r²SCAN gives an In atom (with a share of the trapped electrons; neighbours O at 2.08, 2.17, 2.18 and 2.22 Å; nearest metal Zn at 2.65 Å; 1.86 Å from the defect) at an O vacancy (charge 0; the missing O was bonded to 3 In and 1 Zn; nearest metals Zn at 1.8 Å, In at 1.9 Å, In at 2.1 Å, In at 2.2 Å and In at 3.6 Å) in amorphous In-Ga-Zn-O (In:Ga:Zn = 2:1:1) (remark: a learned potential made the glass; includes a lasting rearrangement of the glass) a gain of s electrons in the atom's sphere (relative to the same atom without the defect) of 0.09.
r²SCAN predicts that an In atom (with a share of the trapped electrons; neighbours O at 2.09, 2.15, 2.22 and 2.28 Å; nearest metal In at 2.68 Å; 4.54 Å from the defect) at an O vacancy holding one H (charge -1; as H on metal; the missing O was bonded to 1 In, 1 Ga and 1 Zn; nearest metals Ga at 1.8 Å, Zn at 1.9 Å, In at 2.6 Å, Ga at 2.8 Å and Ga at 3.4 Å) in amorphous InGaZnO4 of low density (5.53 g/cm³) (remark: a learned potential made the glass; metals trap two of the electrons, and in HSE06 such forms are almost never as stable as charge +1) has a gain of s electrons in the atom's sphere (relative to the same atom without the defect) of 0.12.
r²SCAN predicts that an In atom (with a share of the trapped electrons; neighbours O at 2.08, 2.12, 2.17 and 2.17 Å; nearest metal Ga at 2.77 Å; 2.55 Å from the defect) at an O vacancy holding one H (charge -1; as H on metal; the missing O was bonded to 1 In and 2 Zn; nearest metals Zn at 1.9 Å, Zn at 1.9 Å, In at 2.5 Å, Zn at 3.0 Å and Ga at 3.1 Å) in amorphous In-Ga-Zn oxide (In:Ga:Zn = 1:1:4) (remark: a learned potential made the glass; metals trap two of the electrons, and in HSE06 such forms are almost never as stable as charge +1; includes a lasting rearrangement of the glass) has a gain of s electrons in the atom's sphere (relative to the same atom without the defect) of 0.08.
r²SCAN gives an In atom (with a share of the trapped electrons; neighbours O at 2.14, 2.17 and 2.20 Å; nearest metal Ga at 2.71 Å; 5.78 Å from the defect) at interstitial H (charge -1; as a hydroxyl; nearest metals Zn at 2.5 Å, In at 2.7 Å, Zn at 2.7 Å, In at 3.0 Å and Ga at 3.1 Å) in amorphous In-Ga-Zn-O (In:Ga:Zn = 2:2:1) (remark: a learned potential made the glass; metals trap two of the electrons, and in HSE06 such forms are almost never as stable as charge +1) a gain of s electrons in the atom's sphere (relative to the same atom without the defect) of 0.16.
r²SCAN predicts that a Ga atom (with a share of the trapped electrons; neighbours O at 1.88, 1.91 and 2.00 Å; nearest metal Zn at 2.38 Å; 1.34 Å from the defect) at an O vacancy holding one H (charge -1; as H on metal; the missing O was bonded to 2 Ga and 2 Zn; nearest metals Ga at 1.3 Å, Zn at 1.8 Å, Zn at 2.1 Å, Zn at 3.2 Å and Zn at 3.4 Å) in amorphous Ga-Zn oxide (Ga:Zn = 1:1) (remark: a learned potential made the glass; metals trap two of the electrons, and in HSE06 such forms are almost never as stable as charge +1) has a gain of s electrons in the atom's sphere (relative to the same atom without the defect) of 0.14.
r²SCAN gives a Ga atom (with a share of the trapped electrons; neighbours O at 1.84, 1.88 and 1.91 Å; nearest metal In at 2.86 Å; 1.61 Å from the defect) at an O vacancy holding one H (charge -1; as H on metal; the missing O was bonded to 3 In; nearest metals Ga at 1.6 Å, In at 2.1 Å, In at 2.1 Å, In at 2.2 Å and In at 3.9 Å) in amorphous In-Ga-Zn-O (In:Ga:Zn = 10:1:1) (remark: a learned potential made the glass; it may ionize in a larger cell; metals trap two of the electrons, and in HSE06 such forms are almost never as stable as charge +1) a gain of s electrons in the atom's sphere (relative to the same atom without the defect) of 0.07.
r²SCAN gives a Ga atom (with a share of the trapped electrons; neighbours O at 1.87, 1.92 and 2.12 Å; nearest metal In at 2.72 Å; 1.56 Å from the defect) at an O vacancy holding one H (charge -1; as H on metal; the missing O was bonded to 3 In and 1 Ga; nearest metals Ga at 1.6 Å, In at 2.2 Å, In at 2.4 Å, In at 2.5 Å and Ga at 3.4 Å) in amorphous In-Ga-Zn-O (In:Ga:Zn = 2:1:2) (remark: a learned potential made the glass; it may ionize in a larger cell; metals trap two of the electrons, and in HSE06 such forms are almost never as stable as charge +1; includes a lasting rearrangement of the glass) a gain of s electrons in the atom's sphere (relative to the same atom without the defect) of 0.23.
r²SCAN predicts that a Ga atom (with a share of the trapped electrons; neighbours O at 1.90, 1.93, 2.05 and 2.19 Å; nearest metal Ga at 2.36 Å; 1.92 Å from the defect) at an O vacancy holding one H (charge -1; as H on metal; the missing O was bonded to 3 Ga; nearest metals Ga at 1.7 Å, Ga at 1.9 Å, Ga at 2.2 Å, Ga at 2.7 Å and Ga at 3.2 Å) in amorphous-phase Ga₂O₃ (remark: a learned potential made the glass; metals trap two of the electrons, and in HSE06 such forms are almost never as stable as charge +1) has a gain of s electrons in the atom's sphere (relative to the same atom without the defect) of 0.13.
r²SCAN gives an In atom (with a share of the trapped electrons; neighbours O at 2.08, 2.18, 2.33 and 2.57 Å; nearest metal Zn at 2.82 Å; 3.64 Å from the defect) at interstitial H (charge -1; as a hydroxyl; nearest metals Zn at 2.4 Å, Zn at 2.4 Å, Zn at 2.5 Å, In at 2.7 Å and In at 3.0 Å) in a-InZnO (In:Zn = 1:1) (remark: a learned potential made the glass; it may ionize in a larger cell; metals trap two of the electrons, and in HSE06 such forms are almost never as stable as charge +1) a gain of s electrons in the atom's sphere (relative to the same atom without the defect) of 0.16.
r²SCAN gives an In atom (with a share of the trapped electrons; neighbours O at 2.16, 2.22, 2.26, 2.26 and 2.34 Å; nearest metal Zn at 3.12 Å; 5.85 Å from the defect) at interstitial H (charge -1; as a hydroxyl; nearest metals In at 2.6 Å, In at 2.7 Å, In at 2.8 Å, In at 2.9 Å and In at 2.9 Å) in a-InZnO (In:Zn = 5:1) (remark: a learned potential made the glass; it may ionize in a larger cell; metals trap two of the electrons, and in HSE06 such forms are almost never as stable as charge +1; includes a lasting rearrangement of the glass) a gain of s electrons in the atom's sphere (relative to the same atom without the defect) of 0.08.
r²SCAN predicts that a Ga atom (with a share of the trapped electrons; neighbours O at 1.89, 1.98 and 2.07 Å; nearest metal Ga at 2.64 Å; 1.42 Å from the defect) at an O vacancy (charge 0; the missing O was bonded to 3 Ga; nearest metals Ga at 1.4 Å, Ga at 1.6 Å, Ga at 2.3 Å, Zn at 3.2 Å and Ga at 3.3 Å) in amorphous Ga-Zn oxide (Ga:Zn = 2:1) (remark: a learned potential made the glass) has a gain of s electrons in the atom's sphere (relative to the same atom without the defect) of 0.16.
r²SCAN predicts that an In atom (with a share of the trapped electrons; neighbours O at 2.14, 2.17, 2.23 and 2.61 Å; nearest metal Zn at 2.66 Å; 2.4 Å from the defect) at interstitial H (charge -1; as a hydroxyl; nearest metals Ga at 2.3 Å, In at 2.4 Å, Ga at 2.6 Å, Zn at 2.6 Å and In at 2.6 Å) in amorphous In-Ga-Zn-O (In:Ga:Zn = 1:2:1) (remark: a learned potential made the glass; metals trap two of the electrons, and in HSE06 such forms are almost never as stable as charge +1; includes a lasting rearrangement of the glass) has a gain of s electrons in the atom's sphere (relative to the same atom without the defect) of 0.21.
r²SCAN predicts that a Zn atom (with a share of the trapped electrons; neighbours O at 1.96, 2.07 and 2.13 Å; nearest metal Zn at 2.36 Å; 4.11 Å from the defect) at interstitial H (charge -1; as a hydroxyl; nearest metals Zn at 2.4 Å, Ga at 2.4 Å, Zn at 2.4 Å, Zn at 2.7 Å and Zn at 2.7 Å) in a-GaZnO (Ga:Zn = 1:2) (remark: a learned potential made the glass; metals trap two of the electrons, and in HSE06 such forms are almost never as stable as charge +1) has a gain of s electrons in the atom's sphere (relative to the same atom without the defect) of 0.08.
r²SCAN predicts that a Ga atom (with a share of the trapped electrons; neighbours O at 1.94, 1.97, 2.01 and 2.02 Å; nearest metal In at 2.77 Å; 4.69 Å from the defect) at interstitial H (charge -1; as a hydroxyl; nearest metals In at 2.6 Å, In at 2.6 Å, Zn at 2.7 Å, In at 2.8 Å and In at 2.8 Å) in amorphous In-Ga-Zn oxide (In:Ga:Zn = 4:1:1) (remark: a learned potential made the glass; metals trap two of the electrons, and in HSE06 such forms are almost never as stable as charge +1) has a gain of s electrons in the atom's sphere (relative to the same atom without the defect) of 0.06.
r²SCAN predicts that an In atom (with a share of the trapped electrons; neighbours O at 2.13, 2.16, 2.23 and 2.34 Å; nearest metal Ga at 2.55 Å; 1.88 Å from the defect) at an O vacancy (charge 0; the missing O was bonded to 1 In, 1 Ga and 2 Zn; nearest metals Ga at 1.7 Å, In at 1.9 Å, Zn at 2.4 Å, Zn at 2.9 Å and Zn at 2.9 Å) in amorphous In-Ga-Zn-O (In:Ga:Zn = 3:1:2) (remark: a learned potential made the glass; includes a lasting rearrangement of the glass) has a gain of s electrons in the atom's sphere (relative to the same atom without the defect) of 0.12.
r²SCAN gives an In atom (with a share of the trapped electrons; neighbours O at 2.06, 2.12, 2.12 and 2.42 Å; nearest metal In at 3.03 Å; 1.76 Å from the defect) at an O vacancy (charge 0; the missing O was bonded to 3 In; nearest metals In at 1.8 Å, In at 2.0 Å, In at 2.0 Å, Ga at 3.2 Å and In at 3.6 Å) in a-InGaO (In:Ga = 1:1) (remark: a learned potential made the glass) a gain of s electrons in the atom's sphere (relative to the same atom without the defect) of 0.09.